[r2SCAN meta-GGA] Rh5SnB2 [Immm, #71]: unscreened Drude plasma frequency ħω_p = 3.84 eV, minimum unscreened plasma energy over polarizations = 3.66 eV, lowest plasmon frequency = 21.49 eV, −ε′/ε″ (633 nm) = 0.12, solar absorptance of an opaque sample = 39 %, T_lum (film thickness 10 nm) = 23 %